First-principles data

We ran r²SCAN+rVV10 on Ag$_{32}$Sn$_{7}$WSe$_{32}$ in Cm, #8 and found that its formation energy is -0.2 eV/atom.
We ran r2SCAN meta-GGA on the L21 Pd$_{2}$ZrIn(1 1 0) surface and found that its specific surface energy is 1.4 J m-2.
We ran r2SCAN meta-GGA on the Ba$_{2}$Cu$_{2}$HfSe$_{5}$(3 1 -1) surface in C2/m, #12 and found that its specific surface energy is 0.3 J m-2.
We ran r²SCAN+rVV10 on Na$_{2}$ZnSe$_{2}$ in Ibam, #72 and found that its E$_{b}$ (hydrogenic donor) is 35.6 meV, its a$_{B}$* of a hydrogen-like donor is 20.5 Å and its effective static dielectric constant seen by a point charge is 9.9.
When X1-Tb$_{2}$SiO$_{5}$ is calculated with r2SCAN meta-GGA, the formation energy is -3.7 eV/atom.
When Ag$_{16}$Ga$_{7}$B$_{8}$AsS$_{32}$ in I-4, #82 is calculated with r²SCANh, the calculated band gap with SOC is 2.06 eV, the crystal density is 4.67 g/cc and the E$_{hull}$ (compound itself excluded from the hull) is 44 meV atom⁻¹.
We ran r2SCAN meta-GGA on NiSbTe in P2$_{1}$3, #198 and found that its formation energy is -0.2 eV/atom.
We ran r2SCAN meta-GGA on MnGe15Te8Se8 in P1 and found that its magnetic moment is 0.0 μ_B/atom.